Computed values

- chrome carbide (100) deposited on cubic carbon (100), coincidence cell 3: r2SCAN+rVV10 with HSE06 band edges (remark: this method failed a lab check: a barrier's change between two metals on one substrate) Schottky barrier Φn 4.31 eV, Schottky barrier Φp 0.995 eV
- I4/mmm WSi2(001) on Pmc21 AlGaN2(010) [wurtzite (10-10)]: r2SCAN+rVV10 with HSE06 band edges (remark: this method failed a lab check: a barrier's change between two metals on one substrate) Schottky barrier Φn 1.64 eV, Schottky barrier Φp 2.75 eV
- hafnium diselenide monolayer in contact with platinum (111): r2SCAN+rVV10 with HSE06 band edges (remark: this method failed a lab check: a barrier's change between two contacts, against spectra) Schottky barrier Φn 0.451 eV, Schottky barrier Φp 0.685 eV
- W(110) on SiO2(001) (α-cristobalite structure): r2SCAN+rVV10 with HSE06 band edges Schottky barrier Φn 3.19 eV [expt.: W on SiO2 (amorphous): Schottky barrier for electrons = 3.6 eV (film)]
- copper (111) deposited on cubic copper(I) iodide (111)B, coincidence cell 3: r2SCAN+rVV10 with HSE06 band edges (remark: this method failed a lab check: a barrier's change between two metals on one substrate) Schottky barrier Φn 2.02 eV, Schottky barrier Φp 0.540 eV
- Pm-3m TiRu(100) on Fm-3m CaO(100): r2SCAN+rVV10 with HSE06 band edges (remark: this method failed a lab check: a barrier's change between two metals on one substrate) Schottky barrier Φn 1.83 eV, Schottky barrier Φp 3.48 eV
- I4/mmm In(101) on P63/mmc MoS2(0001): r2SCAN+rVV10 with HSE06 band edges (remark: this method failed a lab check: a barrier's change between two metals on one substrate) Schottky barrier Φn 0.389 eV, Schottky barrier Φp 1.06 eV
- cerium (111)–scheelite-type YLF (112) interface: r2SCAN+rVV10 with HSE06 band edges Schottky barrier Φn 2.63 eV
- CuAu3 (100) deposited on calcium sulfide (100): r2SCAN+rVV10 with HSE06 band edges (remark: this method failed a lab check: a barrier's change between two metals on one substrate) Schottky barrier Φn 1.11 eV, Schottky barrier Φp 2.28 eV
- actinium dihydride (110) deposited on CsS (101): r2SCAN+rVV10 with HSE06 band edges (remark: this method failed a lab check: a barrier's change between two metals on one substrate) Schottky barrier Φn 0.172 eV, Schottky barrier Φp 2.53 eV
- monolayer antimonene on Pb(111): r2SCAN+rVV10 with HSE06 band edges (remark: this method failed a lab check: a barrier's change between two contacts, against spectra) Schottky barrier Φn 0.660 eV, Schottky barrier Φp 0.809 eV
- TiW (110) [bcc (110)] deposited on c-BN (110): r2SCAN+rVV10 with HSE06 band edges (remark: this method failed a lab check: a barrier's change between two metals on one substrate) Schottky barrier Φn 3.14 eV, Schottky barrier Φp 2.65 eV